First-principles data

We ran r²SCAN+D3(BJ) on SrBi2O4 in C2/m and found that its shortest distance from Bi to its first shell of neighbours is 2.009 Å and its longest distance from Bi to its first shell of neighbours is 2.277 Å.
We ran r2SCAN on VBiO5 in C2/c and found that its shortest distance from Bi to its first shell of neighbours is 2.045 Å and its longest distance from Bi to its first shell of neighbours is 2.124 Å.